Formula & Case & Method & Mean distance to the nearest neighbour [Å] & Distance between the film's outermost nuclei [Å] & Shortest distance between two atoms [Å] \\
\hline
chalcopyrite copper gallium disulfide (110) & 3.8 Å slab & DFT (PBE) & 2.233 & 2.646 & 2.223 \\